Simulation summary

CoBO$_{3}$ (space group R$\bar{3}$c)
functional: HSE06
theoretical band-gap energy: 3.27 eV

CsYAl$_{2}$Sb$_{2}$Te$_{2}$ (space group P$\bar{3}$m1)
functional: HSE06
theoretical band-gap energy: 1.23 eV

ZnBe$_{2}$SeS$_{2}$ (space group Cmc2$_{1}$)
functional: HSE06
theoretical band-gap energy: 4.03 eV

CoSc9Ga2Ta3Nb9O48 (space group P2)
functional: HSE06
theoretical band-gap energy: 4.11 eV

Sc8RhTi31N40 (space group P4/m)
functional: r2SCAN
theoretical band-gap energy: 0.00 eV

Zn$_{3}$Ti$_{2}$O$_{7}$ (space group Cmc2$_{1}$)
functional: HSE06
theoretical band-gap energy: 4.25 eV

Ti$_{2}$Nb$_{3}$O$_{7}$(PO$_{4}$)$_{3}$ (space group P2/c)
functional: HSE06
theoretical band-gap energy: 3.90 eV

Ba$_{2}$PdH$_{4}$ (space group Pnma)
functional: r²SCAN+rVV10
theoretical band-gap energy: 1.36 eV